Simulation summary

Compound & Space group & System & Method & Remark & Transverse orbital magnetoresistance Δρ/ρ (averaged over three axes, with field times mean free path at 100 T nm) [%] & Transverse orbital magnetoresistance Δρ/ρ (averaged over three axes, with field times mean free path at 1000 T nm) [%] & Longitudinal orbital magnetoresistance Δρ/ρ (averaged over three axes, with field times mean free path at 100 T nm) [%] & Longitudinal orbital magnetoresistance Δρ/ρ (averaged over three axes, with field times mean free path at 1000 T nm) [%] \\
\hline
Cu$_{2}$LaSi$_{2}$ & I4/mmm, No. 139 & r2SCAN-optimized geometry & r2SCAN + Boltzmann transport with a constant mean free path & not checked against measurements & 0.77 & 25 & 0.54 & 20 \\
Ni$_{2}$SrSb$_{2}$ & I4/mmm, No. 139 & r2SCAN-optimized geometry & r2SCAN + Boltzmann transport with a constant mean free path & not checked against measurements & 0.73 & 24 & 0.17 & 6.2 \\
Sn$_{2}$NiLa & Cmcm, No. 63 & r2SCAN-optimized geometry with lattice parameters a < c < b & PBEsol + Boltzmann transport with a constant mean free path & not checked against measurements & 2.2 & 47 & 0.96 & 18 \\
Ga$_{3}$Au$_{6}$Sr$_{2}$ & R$\bar{3}$c, No. 167 & r2SCAN-optimized geometry & LAK + Boltzmann transport with a constant mean free path & not checked against measurements & 4.3 & 82 & 2.3 & 31 \\
FeB-type NiY & - & r²SCAN geometry, b < c < a setting & r2SCAN + Boltzmann transport with a constant mean free path & not checked against measurements & 1.1 & 35 & 0.74 & 19 \\
Ru7B3 & P63mc & r2SCAN structure & LAK + Boltzmann transport with a constant mean free path & not checked against measurements & 3.8 & 75 & 1.6 & 23 \\
PdLaSb & P6$_{3}$/mmc, No. 194 & r2SCAN-optimized geometry & PBEsol + Boltzmann transport with a constant mean free path & not checked against measurements; without dispersion, so weakly bound layers or chains may lie too far apart & 2.5 & 93 & 0.49 & 6.6 \\
hexagonal zirconium ruthenium phosphide & - & r2SCAN-optimized geometry & PBEsol + Boltzmann transport with a constant mean free path & not checked against measurements & 2.7 & 63 & 1.3 & 27 \\
InRuSc$_{2}$ & P4/mmm, No. 123 & r2SCAN-optimized geometry & PBEsol + Boltzmann transport with a constant mean free path & not checked against measurements & 1.2 & 34 & 0.25 & 3.4 \\
zirconium tritelluride & P2$_{1}$/m, No. 11 & r2SCAN-optimized geometry with lattice parameters b < a < c & PBEsol + Boltzmann transport with a constant mean free path & not checked against measurements; without dispersion, so weakly bound layers or chains may lie too far apart & 2.1 & 46 & 0.98 & 12 \\
Pt$_{3}$LiB & P$\bar{6}$2m, No. 189 & r2SCAN-optimized geometry & r2SCAN+SOC + Boltzmann transport with a constant mean free path & not checked against measurements & 3.0 & 67 & 1.6 & 30 \\
RhZrGe & Pnma, No. 62 & r2SCAN-optimized geometry with lattice parameters b < a < c & r2SCAN+SOC + Boltzmann transport with a constant mean free path & not checked against measurements & 1.8 & 39 & 0.36 & 10 \\
Sc$_{5}$Si$_{3}$ & P6$_{3}$/mcm, No. 193 & r2SCAN-optimized geometry & LAK + Boltzmann transport with a constant mean free path & not checked against measurements & 2.6 & 47 & 1.0 & 14 \\
rhodium silicide & Pnma, No. 62 & r2SCAN-optimized geometry with lattice parameters b < a < c & PBEsol + Boltzmann transport with a constant mean free path & not checked against measurements & 2.6 & 70 & 1.2 & 28 \\
Ru$_{2}$CaP$_{2}$ & I4/mmm, No. 139 & r2SCAN-optimized geometry & r2SCAN + Boltzmann transport with a constant mean free path & not checked against measurements & 0.36 & 15 & 0.14 & 5.7 \\
A15 CoV$_{3}$ & - & r2SCAN-optimized geometry & r2SCAN + Boltzmann transport with a constant mean free path & not checked against measurements & 0.82 & 26 & 0.36 & 4.0 \\